Neutral Li in an interstitial position in LaYH6O6 (space group P-6) (28-atom cell) was studied in DFT (r2SCAN), where its max. displacement of host atoms equals 1.238 Å. Within DFT-PBE, neutral H in an interstitial position in Si2CGe (space group P3m1) (36-atom cell) is found to have a max. displacement of host atoms of 1.175 Å. Within DFT (r2SCAN), a neutral Mg interstitial in magnesium titanium trioxide (space group P-1) (30-atom cell) is found to have a max. displacement of host atoms of 0.752 Å. Within DFT-PBEsol, a neutral H interstitial in ordered Cs0.25Rb0.75H (space group Pm-3m) (32-atom cell) is found to have a max. displacement of host atoms of 0.426 Å. Within DFT-PBE, a neutral Te interstitial in ordered ZnSe0.5Te0.5 (space group P3m1) (36-atom cell) is found to have a max. displacement of host atoms of 1.241 Å. Within DFT-PBEsol, neutral H in an interstitial position in wurtzite gallium mononitride (36-atom cell) is found to have a max. displacement of host atoms of 0.426 Å. Within DFT-PBE, a neutral Pt interstitial in CdPtF6 (space group R-3) (32-atom cell) is found to have a max. displacement of host atoms of 1.580 Å. A neutral O interstitial in silicon(IV) oxide (space group P6322) (36-atom cell) was studied in DFT-PBE, where its max. displacement of host atoms equals 0.304 Å. A neutral Al interstitial in Ti2AlN MAX phase (32-atom cell) was studied in DFT-PBEsol, where its max. displacement of host atoms equals 0.839 Å. Neutral O in an interstitial position in ordered Ga0.25Al0.75As (space group Pm) (32-atom cell) was studied in DFT-PBE, where its max. displacement of host atoms equals 0.544 Å. Neutral H in an interstitial position in calcium difluoride (space group I4/mmm) (under +1.5% of biaxial strain in the (001) plane, 24-atom cell) was studied in DFT-PBEsol, where its max. displacement of host atoms equals 0.024 Å. A neutral Ba interstitial in BaSrNb2O6 (space group Fm-3m) (30-atom cell) was studied in DFT-PBE, where its max. displacement of host atoms equals 1.906 Å. Within DFT (r2SCAN), a neutral H interstitial in HfO2 (space group Pca21) (24-atom cell) is found to have a max. displacement of host atoms of 0.136 Å. Within rev-vdW-DF2, neutral H in an interstitial position in NiPO3 (space group C2/m) (30-atom cell) (remark: not the ground state) is found to have a max. displacement of host atoms of 0.725 Å. A neutral La interstitial in NaLaNi4Si2 (space group P-6m2) (32-atom cell) was studied in DFT (r2SCAN), where its max. displacement of host atoms equals 3.895 Å. Neutral H in an interstitial position in TiZrS2Se2 (space group P-3m1) (24-atom cell) was studied in PBE+D3(BJ), where its max. displacement of host atoms equals 0.129 Å.